First-principles data

## Li<sub>6</sub>Mn<sub>5</sub>SbO<sub>12</sub> (space group C2/m, monoclinic)
PBE+U results
a-axis length: 5.546 Å
b: 9.078 Å
unit-cell parameter c: 10.50 Å
cell angle beta (conventional cell): 99.20 deg

## C<sub>2</sub>F<sub>4</sub> (tetrafluoroethylene) (space group P2<sub>1</sub>/c, monoclinic)
rev-vdW-DF2 results
volume per atom: 12.2 Å³ per atom

## AlAsO<sub>4</sub> (aluminum arsenate) (space group P1, triclinic)
WC results
m<sub>e</sub>*: 0.73 m_e

## V3Se (space group I-42m), +1.5% uniaxial strain along [001]
PET-MAD-S 1.6 (machine-learned potential) results
strain energy: 1.925 meV per atom
uniaxial stress (tension positive): 3.018 GPa

## Zn<sub>4</sub>SSe<sub>2</sub>Te (space group Pmm2, orthorhombic), 2 GPa
GGA-PBEsol results
remark: doubtful: the k-mesh, or the interpolation on it, may be too coarse
static relative permittivity: 10.3

## Cs<sub>6</sub>AgAuS<sub>2</sub> (space group P-6m2, hexagonal)
AM05 results
calculated direct band gap: 1.917 eV

## SrPdCl<sub>6</sub> (space group R-3, rhombohedral)
DFT-LDA results
K<sub>0</sub>: 42 GPa

## Co<sub>8</sub>NiAg (space group P3m1, trigonal), under biaxial strain of +3% in the (11-20) plane, other dimensions fixed
GGA-PBEsol results
mean distance to the closest neighbouring atom: 2.454 Å
shortest Ni–X distance (X in the first shell): 2.505 Å
first-shell Ni bond distance (max.): 2.566 Å